At the DFT (PBEsol) level, TaPd$_{2}$ [Cmcm] shows a longest Ta–neighbour distance in the first coordination sphere of 2.815 Å.
At the DFT (r2SCAN) level, tantalum(V) oxide (Ta$_{2}$O$_{5}$) [Cmmm] (+2.4% biaxial strain in the (010) plane) shows a longest Ta–neighbour distance in the first coordination sphere of 2.170 Å and a perpendicular strain ε$_{⊥}$ along the (010) normal of -1.373 %.
According to DFT (r2SCAN), TaRh$_{2}$ [Cmcm] (-1.2% biaxial strain in the (010) plane) has a longest Ta–neighbour distance in the first coordination sphere of 3.087 Å and a perpendicular strain ε$_{⊥}$ along the (010) normal of 1.381 %.
According to DFT (r2SCAN), TaIr$_{5}$ [Cmmm] has a longest Ta–neighbour distance in the first coordination sphere of 2.765 Å.
At the DFT (r2SCAN) level, CrB-type tantalum monoboride (+0.75% uniaxial strain along [001]) shows a longest Ta–neighbour distance in the first coordination sphere of 2.554 Å and a mean ε$_{trans}$ of -0.170 %.
At the DFT (r2SCAN) level, Ti2TaNbCu8 [C2/m] (-2% biaxial strain in the (010) plane) shows a longest Ta–neighbour distance in the first coordination sphere of 2.726 Å and a perpendicular strain ε$_{⊥}$ along the (010) normal of 1.409 %.